DFT results

formula, symmetry, system, functional, remark, result
Zn(C2H5)Cl* → ZnCl* + C2H5* on Ir(111), -, -, harmonic transition-state theory on RPBE//rev-vdW-DF2, a bond is so stretched that an adsorbate may be little more than its pieces, "200 °C forward rate constant, log10(k/s⁻¹) 4.4; 300 °C forward rate constant, log10(k/s⁻¹) 5.6; 400 °C forward rate constant, log10(k/s⁻¹) 6.4"
La2Si2O7 (amorphous), -, "reaction La-O + H2 → La-H + H-O of one molecule with one La-O bond, reaction at one typical 2.43 Å bond, where the attacked La has 8 O ligands and the departing O binds 1 Si and 2 La at 108° and 157° to that bond", r2SCAN+rVV10, this method missed its lab check on reaction energies; a learned potential made the glass; other bonds change too; the search is unsure in glasses with a metal; the attacked bond doesn't fully break, "net reaction energy E_rxn (reference: molecule in vacuum and empty glass matrix, negative values favorable) 1.65 eV"
H_i near the o-HfO2(100)/a-Al2O3 interface, -, "3.6 Å deep in the amorphous Al2O3 measured from interface #1, number of bonds: 1 to O for charge +1 e, 2 to Al for charge -1 e", r²SCAN, one site in one model; shallow levels aren't counted; includes a wider rearrangement of the stack, favored charge state at EF = EV of orthorhombic HfO2 1 e; equilibrium defect charge state for EF at the orthorhombic HfO2 CBM -1 e
aluminum nitride AlN, -, "Ge–B complex (Ge(Al)–B(Al)), charge 0, spin 1/2, about C1 symmetry, nucleus: Al with 4 N at 1.88 to 1.90 Å, 6.12 Å from the atom with the most spin", HSE06, "this charge is never the stable one; rough, as it's sensitive to the k-mesh; the isotropic part lacks core polarization", ²⁷Al principal hyperfine constant Aii (smallest in magnitude) 36.5 MHz; aluminum-27 A-tensor principal value ranked second by magnitude 36.9 MHz; aluminum-27 A-tensor principal value with the largest magnitude 40.0 MHz
surface reaction MoO2Cl2_ads → MoOCl2_ads + O_ads on Mo(321) with 7.2 × 10¹⁴ cm⁻² of preadsorbed CO, -, A = 1.11 nm², harmonic transition-state theory on RPBE//rev-vdW-DF2, "the layer rearranges into a higher form than its reference, and a lower one may exist; may be too fast, as any rise to the separated fragments isn't counted", "log10 γ (reaction probability per gas-phase collision with the surface, no blocking by the layer, 300 °C) 0.0"
"surface reaction SiH4* → SiH3* + H* over PtSi(011), Si-terminated, axes b < a < c, with a preadsorbed Cl density of 6.3 per nm²", -, A = 1.58 nm², optB88-vdW//rev-vdW-DF2, not checked against measurements; the surface itself rearranges, energy of reaction with all species adsorbed separately -0.08 eV
"Si2H6 adsorbed on fluorinated bixbyite Y2O3(111), with 3.1 bridging F per nm²", -, "coverage 0.52 per nm², intact", r2SCAN+rVV10, -, "shortest bond from adsorbate Si to surface Y 3.17 Å; shortest bond from adsorbate H to surface Y 2.42 Å; shortest bond from adsorbate Si to surface O 1.79 Å; largest Si-H bond length change, adsorbed minus free molecule 0.076 Å; largest-magnitude change in Si-Si bond length on adsorption (signed) 0.029 Å"
amorphous InGaZnO4 with 6.9 OH/nm², -, "band of the bend of OH bonded to Ga and In (one mode per cell) at the reacting site before the step O-H* + ZnEt2 → O-ZnEt* + C2H6, simulation cell of 1.2 nm²", GGA-PBEsol, "not checked against measurements; one small patch, and a learned potential made the glass; rough, from few k-points", "integrated IR absorption intensity per cell, summed over both in-plane polarisations 140 km/mol"
β-Si3N4(0001) with 6.0 OH and 6.0 NH per nm², -, "C atom (in C12H33N4Zr; bonded to 3 H and C; C-C 1.53 Å; one of 3 alike) of reacted Zr(NEtMe)4 (turned into C12H33N4Zr (with H from the slab, on O)), coverage 0.67 per nm²", PBEsol ΔSCF on r2SCAN+rVV10 geometries, "its lab check passed, but had no case like this; the surface is metastable, as it has a lower form; other products may be lower", "C 1s core-level binding energy (CLBE, from the surface's pre-adsorption vacuum level, aligned to one measured peak) 290.03 eV"
the reaction Co(CO)4* → Co(CO)3* + CO* on Al/Co-terminated CoAl(110) precovered with 2.2 CH3CH(CH2)CH3 per nm², -, 0.91 nm² cell, r2SCAN+rVV10//rev-vdW-DF2, the same calculation in rev-vdW-DF2 missed its lab check on clean surfaces' barriers; it may split as it lands; the slab's lower magnetic state isn't used, activation barrier relative to the adsorbed reactant 0.01 eV
aqueous cleavage of the Si-N bond of Si(OSi(OH)3)(OH)2-NHSiH3 (a cluster model of nitride with silica on it) by H2F3⁻, -, "3 additional explicit H₂O, etchant at 1 mol L⁻¹, associative reaction path", ωB97M-V/SMD//B3LYP-D4, this method missed its lab check; ωB97M-V's Si-N barriers are far below those from measured etch rates, "Gibbs free energy barrier at 25 °C (largest rise from the reactants or any preceding minimum) 33.9 kJ/mol; log10(k_Eyring/s⁻¹) per bond at 25 °C with 1 mol/L etchant 6.9; common logarithm of the per-bond second-order rate constant k2 in L mol⁻¹ s⁻¹ (Eyring theory, 25 °C, infinite dilution) 6.9"
AlH(CH3O)–H bond-breaking step AlH2(CH3O)* → AlH(CH3O)* + H* on Al-terminated D023-ZrAl3(110), -, -, harmonic transition-state theory on r2SCAN+rVV10//rev-vdW-DF2, the same calculation in rev-vdW-DF2 missed its lab check on barriers, "200 °C forward rate constant, log10(k/s⁻¹) 10.5; 300 °C forward rate constant, log10(k/s⁻¹) 11.0; 400 °C forward rate constant, log10(k/s⁻¹) 11.4; log10 of the backward rate constant in site⁻¹ s⁻¹ at 300 °C and unit coverages 11.8; base-10 logarithm of the reactive sticking coefficient at 300 °C 0.0"
"the aqueous conversion of [Te(H2PO4)(OH)3] (seesaw, singlet, ligand bound by 1 phosphoryl O, protonated at phosphoryl O ×2) to [Te(H2PO4)(OH)3(H2O)] (square pyramidal, singlet, ligand bound by 1 phosphoryl O, protonated at phosphoryl O ×2)", -, "balanced by liquid water; ligand, in any protonation state: phosphate", PBE0-D3(BJ)/SMD//B3LYP-D4 with no outer waters, not checked against measurements, standard Gibbs energy change at 25 °C 8.1 kJ/mol
V2AlC, P63/mmc, "MAX-phase structure, in tension along [2-1-10], other stresses relaxed", r²SCAN, "run without spin, though a magnetic state lies lower at the highest stress", interatomic distance for the most elongated Al–Al neighbor pair under 12.5% tensile strain 3.245 Å; interatomic distance for the most elongated Al–Al neighbor pair under 15% tensile strain 3.317 Å; interatomic distance for the most elongated Al–Al neighbor pair under 17.5% tensile strain 3.389 Å
rhombohedral BaTiO3, "R3m, #160", Ta in an interstitial position, DD-RSH-CAM, "a lower state may be missing; spin-orbit coupling matters here, and is left out; less sure for a partly filled d or f shell; an unsure finite-size correction; the guest may have taken a host atom's site; this method missed its lab check", charge-state transition level (4+/5+) referenced to the VBM 2.01 eV; charge-state transition level (4+/5+) under the CBM 3.18 eV
Hf0.5Zr0.5O2 (polar orthorhombic Pca2₁) doped with Gd on 12.5% of the cation sublattice and charge-balanced by vacancies on 3.12% of O sites, -, "(001) film under -2% biaxial strain, one quasirandom Hf14Zr14Gd4O62 supercell, lowest of the unconstrained polarization-reversal paths found, 32 f.u. reversed", LDA, not checked against measurements, ΔEsw (switching barrier) 46.5 meV per formula unit